Calculated properties

## LaSi2TaO8 in I-4m2, (100) surface, 10.3 Å film
HSE06 hybrid DFT results
calculated band-gap energy: 4.6 eV